DFT results

Calculations on Mg3Rh4Sn (No. 229) with r²SCAN yield a bulk modulus B0 of 150 GPa.